Calculated properties

* orthorhombic Au2 Cs1 K2(100) in Cmc2₁, No. 36, 7.7 Å slab: HSE12s DOS near EF (about ±0.2 eV) 0.539 states/eV per atom
* LuGaB2O5N in P1, close pair: r2SCAN net μ_spin per cell 2 Bohr magnetons, largest local spin magnetic moment μ_spin 0.570 Bohr magnetons, pairwise interaction energy ΔE_int (positive = repulsive) -0.194 eV